Simulation summary

Formula, Space group, System, Method, Remark, Result
Mg-substituted wurtzite ZnO (16.7% cation-site substitution), -, "unstressed single-domain crystal, disorder represented by a single Zn40Mg8O48 quasirandom cell", GGA-PBEsol, not checked against measurements, "e33 1.30 C/m²; e31 -0.64 C/m²; e15 -0.48 C/m²; thin-film piezoelectric stress constant e31,f (clamped) -1.31 C/m²"
"α-phase Al2O3(0001) surface after hydroxylation, with an areal density of bridging OH of 15.3 nm⁻²", -, "reaction O-H* + Hf(NEtMe)4 → O-Hf(NEtMe)3* + HNEtMe (first ligand exchange), 1.37 nm² supercell", ωB97M-V//r2SCAN+rVV10, not checked against measurements, "E_ads before reaction (negative = bound) -1.35 eV; energy of the separated products relative to the separated reactants, at the best site found -2.41 eV; reaction energy excluding product desorption (separated reactants to adsorbed products) -0.88 eV"
an isolated pair of neutral Sr and Hg atoms, -, "lowest electronic state found, relative to the separate atoms", scalar-relativistic MP2, not checked against measurements, interatomic potential at 2.8 Å 0.561 eV; interatomic potential at 3 Å 0.231 eV; interatomic potential at 3.25 Å 0.029 eV; interatomic potential at 3.5 Å -0.055 eV
the reaction IrCl* → Ir* + Cl* on Ir(111) precovered with 7.8 CO per nm², -, 1.03 nm² cell, optB88-vdW//rev-vdW-DF2, "this method puts whole depositions too far uphill; the layer rearranges into a higher form than its reference, and a lower one may exist", ΔrE for separately adsorbed species 0.77 eV
single Cu adatom on uncoated TiC(100), -, -, RPBE, the same calculation in r2SCAN+rVV10 missed its lab check on barriers, Ea for hopping along the fast-diffusion direction 0.238 eV
InGaZnO4, P2/m, "vacancy of In next to a vacancy of O, Ga and Zn ordered in rows, charge 0, spin 1/2, on the In site with 6 O at a mean 2.19 Å and the O site with 3 In and 1 Zn at a mean 2.12 Å, about Cs symmetry, nucleus: Ga with 5 O at 1.87 to 2.17 Å, 4.81 Å from the atom with the most spin, mean of 2 alike", DD-PBE0 on HSE06 geometries, the isotropic part lacks core polarization, isotropic hyperfine parameter a(⁶⁹Ga) -2.99 MHz; Ga-69 dipolar hyperfine constant A_dip (A∥ = A_iso + 2A_dip) 0.21 MHz
gaseous MoH5, -, name: molybdenum pentahydride, ωB97M-V without VV10//ωB97X-D3(BJ), not checked against measurements, static electronic polarizability (αxx + αyy + αzz)/3 7.39 Å^3
"TiN(111), with a full layer of O in the places of the next N, and H on one O in three", -, "surface O atom (bonded to H and 3 Ti; donating an H bond to N; level with the adsorbate-free surface's top heavy atom) beside reacted N2O (split into N2 (with no bond to the surface) and O (on Ti)), coverage 1.08 per nm²", RPBE ΔSCF on r2SCAN+rVV10 geometries, "its lab check passed, but had no case like this; an idealized termination; other products may be lower", "O 1s BE (vs. EF, one-point calibration to experiment) 532.30 eV"
splitting of adsorbed HCN into adsorbed CH and one nitrogen adatom on the silicon-terminated (210) face of HfSi (axis lengths b < c < a), -, -, RPBE//rev-vdW-DF2, -, Ea from the adsorbed reactant 0.79 eV; transition-state energy referenced to the vapor-phase reactant -0.18 eV
dissociation of adsorbed CO2 into adsorbed CO and O on O-precovered Rh(211) (15.0 O atoms per nm²), -, supercell area of 1.07 nm², harmonic transition-state theory on RPBE//rev-vdW-DF2, "an adsorbed state may be short-lived; the barrier may be too high, as the path starts above the reactants' lowest state; the layer rearranges into a higher form than its reference, and a lower one may exist; the search may have missed a lower arrangement of the layer", "log10 kb (s⁻¹ per site, unit coverages) at 300 °C 7.5"
the reaction SiH4* → SiH3* + H* on Si-terminated CoSi2(111) precovered with 16.1 Si per nm², -, 1.12 nm² cell, rev-vdW-DF2, -, "r(Si···H) of the scissile bond in the transition structure 1.76 angstrom; ν‡ (magnitude of the imaginary frequency, fixed slab) 605 1/cm; Bader charge on the adsorbate in the transition state (net) -0.18 e; zero-point energy correction to the forward activation energy -0.09 eV"
transfer of the trimethylenemethane ligand from adsorbed Ru(tmm)(CO)3 to the Ru(10-15) surface to leave adsorbed Ru(CO)3, -, tmm: trimethylenemethane, optB88-vdW//rev-vdW-DF2, this method puts whole depositions too far uphill, ΔrE for separately adsorbed species -0.87 eV
otherwise clean (10-10) surface of wurtzite ZnO at an adsorbed hydrogen coverage of 17.9 atoms nm⁻², -, "reaction H(g) → H(surface), 1.34 nm² supercell", rev-vdW-DF2//r2SCAN+rVV10, "not checked against measurements; a rebuilt layer, which a real surface needn't reach", mean ΔE_rxn from zero up to this coverage -2.56 eV
Al5Mo, R-3c, 0.2 at% Al above stoichiometry, r2SCAN + transition-state theory with r2SCAN vibrations, this method missed its lab check on diffusion in compounds; a lower path may exist, "Ea(Al, ⊥ c, 300 °C) for net transport, non-tracer 1.60 eV; log10[D_Al (cm² s⁻¹)] for net mass transport, not tracer diffusion, at 100 °C, ⊥ c -23.0; log10[D_Al (cm² s⁻¹)] for net mass transport, not tracer diffusion, at 300 °C, ⊥ c -15.5; log10[D_Al (cm² s⁻¹)] for net mass transport, not tracer diffusion, at 400 °C, ⊥ c -13.4; frequency factor D0 for net aluminum transport perpendicular to the c axis (not tracer diffusion) 0.04 cm²/s; activation volume for net-transport (non-tracer) diffusion of Al in the basal plane 0.89 atomic volumes"
neutral Ta atom interacting with a neutral Pt atom in vacuum, -, "lowest-lying state found, measured from the free-atom dissociation limit", scalar-relativistic ωB97M-V, not checked against measurements, interatomic potential at 0.45 Å 7511.3 eV; interatomic potential at 0.5 Å 5283.1 eV; interatomic potential at 0.6 Å 2666.9 eV; interatomic potential at 0.7 Å 1454.0 eV; interatomic potential at 0.8 Å 827.5 eV; interatomic potential at 0.9 Å 484.1 eV
conversion of surface-bound Sc(C5H5)2Cl and AlCl3 into surface-bound Sc(C5H5)2 and AlCl4 on the Al3Sc(111) slab with mixed Al/Sc termination, -, -, rev-vdW-DF2, this method missed its lab check; further bonds break past the saddle; the top lies below the separated reactants or products, barrier height from the separately adsorbed reactants 0.46 eV